DFT results

Ni2Mg4SiO8 [No. 139]; r2SCAN+U; incompressibility: 170 GPa
Os18Ta27C26 [No. 143]; DFT-r2SCAN; volume per atom: 12.0 A^3/atom
GaHfSbO6 [P212121]; r2SCAN+rVV10; volume per atom: 11.1 A^3/atom
AlTaCu2 [No. 8]; DFT-r2SCAN; heat of formation: -0.22 eV/atom
hexagonal MnNiGe [P63/mmc]; DFT-r2SCAN; formation energy with respect to competing phases: 39 meV atom⁻¹; DOS at EF: 0.31 per eV per atom
Al4HfGeSb [No. 14]; DFT-r2SCAN; ρ: 5.52 g cm⁻³; formation energy with respect to competing phases: 82 meV atom⁻¹; cohesive energy of the solid: 4.13 eV/atom; DOS at EF: 0.20 per eV per atom
V7Fe8O24 [No. 146]; r2SCAN+U; elastic shear modulus: 81 GPa; E: 215 GPa
BaB3C2N [C2]; DFT-r2SCAN; elastic shear modulus: 61 GPa; E: 155 GPa
Al10Ga3O17 [No. 166]; DFT-r2SCAN (remark: the magnetic order is undecided); magnetic moment: 0.03 μ_B/atom
monoclinic Co3Se4; DFT-r2SCAN; incompressibility: 84 GPa
BP3N6 [No. 1]; DFT-r2SCAN; magnetic moment: 0.00 μ_B/atom
SiO2 [No. 206]; G₀W₀@r2SCAN; calculated direct–fundamental quasiparticle gap difference (G₀W₀, electron–hole interaction neglected): 0.10 eV